First-principles data

When monoclinic YCF [C2/m] is calculated with DFT-r2SCAN, the volume per atom is 14 A^3/atom.

We ran r2SCAN+rVV10 on rhombohedral Lu6Bi9MgTe24 [R3m] and found that its bulk modulus K is 28 GPa.

When rhombohedral Zn2RhV3O8 [R-3m] is calculated with DFT-r2SCAN, the crystal density is 5.73 g/cm^3 and the cohesive energy is 5.31 eV per atom.

We ran DFT-r2SCAN on orthorhombic HfZnGa5P7(170) surface [C222] and found that its specific surface energy is 0.9 J m⁻².

When rhombohedral K8H3O [R-3m] is calculated with r2SCAN+rVV10, the E_exf is 31.7 meV/Å^2.

When monoclinic Ni45IrTe32 [Pm] is calculated with DFT-r2SCAN, the shear modulus is 38 GPa and the E is 97 GPa.

We ran DFT-r2SCAN on monoclinic Co3Ni2Pd [C2/m] and found that its E_f is 0.0 eV per atom.

When Nb5V7O30 [Pm] is calculated with r2SCAN+rVV10, the E_f is -2.6 eV per atom.

We ran r2SCANh on rock salt strontia and found that its net magnetization is 0.0 μB/atom.

When hexagonal CaZn3Al2 [P6/mmm] is calculated with DFT-r2SCAN, the shear modulus is 38 GPa and the E is 97 GPa.

We ran DFT-HSE06 on PbZr2O6 [P21/c] and found that its theoretical minimum direct energy gap is 2.96 eV.

When tetragonal Sr2AlSi2O6N [P-42_1m] is calculated with DFT-HSE06, the theoretical E_gap is 5.5 eV.